DFT-r2SCAN run on rhombohedral NaLaTi2O6 (#146) finished: distance to the next valence band = 0.01 eV
DFT-r2SCAN run on orthorhombic V2CuZn (#51) finished: wavelength (dip in reflectance) = 580 nm, reflectance (dip in reflectance) = 52 %